Calculations on O on C's site next to Ti on Si's site in 4H-SiC in P63mc (4H polytype, charge -1, spin 1/2, on the hexagonal site of C and the quasi-cubic site of Si, about Cs symmetry, nucleus: C with 3 Si at 1.84 to 1.86 Å and 1 Ti at 2.30 Å, 2.3 Å from the atom with the most spin) with r2SCAN on HSE06 geometries (remark: in a test radical the isotropic part was over 25% off the all-electron value) yield an isotropic ¹³C hyperfine coupling constant of -8.12 MHz and a dipolar ¹³C hyperfine coupling constant T (A∥ = a_iso + 2T) of -0.56 MHz. Calculations on S on C's site next to interstitial C in C in Fd-3m (charge +1, spin 1/2, about C1 symmetry, nucleus: C with 4 C at 1.50 to 1.56 Å, 2.19 Å from the atom with the most spin) with DD-PBE0 on HSE06 geometries yield an isotropic ¹³C hyperfine coupling constant of 45.0 MHz, a dipolar ¹³C hyperfine coupling constant T (A∥ = a_iso + 2T) of 3.85 MHz and a spin-up minus spin-down electron count in the atom's Voronoi cell of 0.034 electrons.